DFT results

With DFT (PBEsol), we obtain for SnNi (space group P63/mmc) a DOS near EF (about ±0.4 eV) of 0.509 states/eV per atom and a highest Γ-point phonon frequency of the simulation cell of 263.9 cm^-1.